r2SCAN+rVV10 run on single Ta atom on free-standing monolayer 1H-MoS2 with one S of the top layer substituted by O (remark: this method missed its lab check) finished: transition-state energy relative to the isolated atom, for passage through the sheet = -2.03 eV, transition-state energy for passing through the sheet, relative to bulk Ta = 6.28 eV, energy of the penetration transition state referenced to the adatom on the pristine sheet = 1.09 eV